According to r2SCAN on HSE06 geometries, the Ag_Al defect in aluminum nitride (AlN) (charge +1, spin 3/2, about C3v symmetry, nucleus: Al with 4 N at 1.87 to 1.89 Å, 3.17 Å from the atom with the most spin, mean of 6 alike) (remark: the isotropic part lacks core polarization) has an isotropic ²⁷Al hyperfine coupling a of -5.17 MHz and an axial ²⁷Al hyperfine coupling b (A∥ = a + 2b) of 0.43 MHz. At the r2SCAN meta-GGA level, an O atom (bonded to 3 Ga; to 2 Ga and 1 Zn without the defect; 2.98 Å from the defect) at an O vacancy holding two H (charge +2; as one H on metal and a hydroxyl; the missing O was bonded to 2 Ga and 1 Zn; nearest metals Ga at 1.7 Å, Zn at 2.0 Å, Ga at 2.5 Å, Zn at 2.9 Å and Ga at 3.1 Å) in a-Ga-Zn-O (cation ratio Ga:Zn = 2:1) (remark: not checked against measurements; a learned potential made the glass; includes a lasting rearrangement of the glass; without the cell's charged background, about 0.2 eV higher per unit of positive charge; with the core hole its sign may differ) shows an initial-state O 1s binding-energy shift (relative to its element's mean in the defect-free film) of -0.16 eV and an initial-state O 1s binding-energy shift (relative to the same atom without the defect) of 0.41 eV. At the r2SCAN meta-GGA level, a Zn atom (bonded to 4 O; 3.98 Å from the defect) at interstitial H (charge +1; as a hydroxyl; nearest metals Zn at 2.3 Å, Zn at 2.4 Å, In at 2.6 Å, In at 2.8 Å and In at 2.9 Å) in a-In-Zn-O (cation ratio In:Zn = 1:3) (remark: not checked against measurements; a learned potential made the glass; without the cell's charged background, about 0.2 eV higher per unit of positive charge; with the core hole its sign may differ) shows an initial-state Zn 1s binding-energy shift (relative to its element's mean in the defect-free film) of -0.29 eV and an initial-state Zn 1s binding-energy shift (relative to the same atom without the defect) of 0.03 eV. At the RPBE//rev-vdW-DF2 level, the reaction Cu(hfac)(cod)(g) + 1/2 HCOOH(g) → Cu(s) + Hhfac(g) + cod(g) + 1/2 CO2(g) (Hhfac: hexafluoroacetylacetone (enol), cod: 1,5-cyclooctadiene, hfac: hexafluoroacetylacetonate) (remark: this method missed its lab check, putting depositions too far uphill) shows an electronic reaction energy of -0.33 eV, a reaction free energy with each gas at 1 bar (200 °C) of -1.16 eV, a reaction free energy with each gas at 1 bar (300 °C) of -1.32 eV and a reaction free energy with each gas at 1 bar (400 °C) of -1.48 eV. According to r2SCAN ΔSCF on HSE06 geometries, an Al atom (bonded to 1 H at 1.63 Å and 3 O at 1.71 to 1.74 Å; bonded to the added H; 2.3 Å into the amorphous Al2O3 from the interface) at an O vacancy with added 2 H (charge 0; 2.2 Å into the amorphous Al2O3 from the interface) in a stack of bilayer of a-Al2O3 on top of a-SiO2 (remark: atoms' shifts narrowly missed their lab check; one small model of the interface; the frozen core made Al's shifts 12% off in test molecules) has a core-level Al 2p binding-energy shift (relative to the mean line inside the amorphous Al2O3 without the defect) of -0.58 eV. At the r2SCAN+rVV10 level, the etch step (*Ge)(*GeF)GeF2 + HF(g) → (*Ge)GeF3 + *GeHF (HF breaking the Ge-Ge chain bond; once the site has reacted with 1 F2) on Ge(110), with one F on each top Ge atom (1.36 nm² cell) (remark: its k-points omit Γ, so the gap may be too wide) shows a calculated gap of the thin slab with its surface states (before the step) of 2.00 eV, a calculated gap of the thin slab with its surface states (at the transition state) of 1.17 eV and a calculated gap of the thin slab with its surface states (with the products adsorbed) of 2.00 eV. At the level of a collision-limit estimate on ωB97M(2)//PBE0-D3(BJ), the gas-phase reaction V(iPr)4 → V(iPr)3 + iPr (remark: not checked against measurements) shows a log10 of an upper bound on the high-pressure rate constant in s⁻¹ (200 °C) of -2.3 and a log10 of an upper bound on the high-pressure rate constant in s⁻¹ (300 °C) of 1.6. At the r2SCAN meta-GGA level, C on Si's site with added F near the interface of nitrided SiO2 on the polar faces of 4H-SiC (0.7 Å into the 4H-SiC from interface 1, the Si face, (0001), of 4H-SiC against nitrided SiO2) (remark: one site in one model; not checked against measurements) shows a binding energy (positive if bound) relative to interstitial F 7.3 Å into the 4H-SiC (Fermi level at the VBM of 4H-SiC) of 6.12 eV, a binding energy (positive if bound) relative to interstitial F 7.3 Å into the 4H-SiC (Fermi level at mid-gap of 4H-SiC) of 5.21 eV and a binding energy (positive if bound) relative to interstitial F 7.3 Å into the 4H-SiC (Fermi level at the CBM of 4H-SiC) of 5.07 eV. At the HSE06 ΔSCF on r2SCAN+rVV10 geometries level, an O atom (in C11H18OTi; bonded to C and Ti) of the adsorbed product of the step O-H* + O-Ti(C5Me5)(OMe)2* → (O)2Ti(C5Me5)(OMe)* + MeOH (earlier: Ti(C5Me5)(OMe)3 binds at O-H and loses OMe as MeOH) on hydroxylated anatase TiO2(001), with 4.7 terminal OH per nm² (coverage 0.78 per nm²) (remark: its lab check passed, but had no case like this; the real surface's full reconstruction is left out; the product may have lower forms) shows a core-level O 1s binding energy (from the vacuum level of the adsorbate-free surface, calibrated to one measured line) of 536.80 eV and a core-level O 1s binding-energy shift (relative to the substrate's own line) of 1.05 eV. At the r2SCAN-D4//ωB97X-D3(BJ) level, loss of the hfac ligand from gas-phase TiCl3(hfac) to give TiCl3 (hfac: hexafluoroacetylacetonato) (remark: not checked against measurements) shows a bond dissociation energy at 0 K of 4.02 eV. According to PBEsol + transition-state theory with r2SCAN vibrations, the surface vacancy V_Nb on Nb/Si-terminated NbSi2(11-20) (C40 structure) (ideal cut, lowest-energy termination) (remark: the same calculation in r2SCAN missed its lab check on pure metals' adatoms; a lower path may exist; may not be converged with the cell's size; this ideal face wouldn't be stable in equilibrium) has a log10 of the defect's own diffusion coefficient in cm²/s at 300 °C (along [001]) of -34.3, a log10 of the surface mass-transport diffusivity δD in cm³/s at 100 °C (along [001], stoichiometric crystal) of -64.1, a log10 of the surface mass-transport diffusivity δD in cm³/s at 300 °C (along [001], stoichiometric crystal) of -44.7 and a log10 of the surface mass-transport diffusivity δD in cm³/s at 400 °C (along [001], stoichiometric crystal) of -39.3. According to r2SCAN+rVV10, single Nb atom on freestanding 1T-PtS2 monolayer with two S vacancies at nearest sites on opposite faces (where it lands) has a Bader charge of Nb of 1.36 e, a Hirshfeld moment of Nb of 0.98 μB, a net spin moment of 1 μB and a shortest Nb-Pt distance of 2.43 Å. At the LAK ΔSCF on r2SCAN geometries level, an O atom (of a hydroxyl; neighbours Zn at 2.04 Å (which has 4 O), Zn at 2.05 Å (4 O), Zn at 2.12 Å (4 O); H at 0.979 Å; 0.98 Å from the defect) at interstitial H (charge +1; as a hydroxyl; nearest metals Zn at 2.3 Å, Zn at 2.4 Å, Ga at 2.5 Å, Zn at 2.5 Å and Zn at 2.5 Å) in a-Ga-Zn-O (cation ratio Ga:Zn = 1:2) (remark: a learned potential made the glass; without the cell's charged background, about 0.2 eV higher per unit of positive charge) shows a core-level O 1s binding-energy shift (relative to its element's mean in the defect-free film) of 1.75 eV. According to r2SCAN + one-dimensional multiphonon theory with HSE06 coupling, a Ti_Hf-N_i pair in monoclinic hafnium oxide (net spin 0 μB at charge +3 and 1 μB at charge +2, in a metastable form at charge +3) (remark: the host also self-traps holes; the repulsion is overstated; such values missed their lab check badly, and real capture can be far faster) has a direct multiphonon capture cross-section at 300 K (hole capture at charge +2) of 3.3e-22 cm². At the HSE06 on r2SCAN geometries level, an O atom (bonded to 2 In and 1 Ga at 1.82 to 2.15 Å) in amorphous In-Ga oxide (In:Ga = 3:1) (defect-free, quenched sample 6) (remark: such values missed their lab check; a learned potential made the glass) shows a quadrupole coupling C_Q of ¹⁷O of 5.70 MHz. According to RPBE//rev-vdW-DF2, the SiH3SiHSiH3 adsorbate on the Si termination of Mo3Si(110) with an existing CO adlayer (3.0 CO nm⁻²) (1.35 nm² cell) (remark: the same calculation in rev-vdW-DF2 missed its lab check on clean surfaces; an adsorbate has partly split) has a formation energy (against SiH4(g) and H2(g)) of -1.04 eV and a change in adsorption energy from the clean surface (positive if weaker) of 0.05 eV.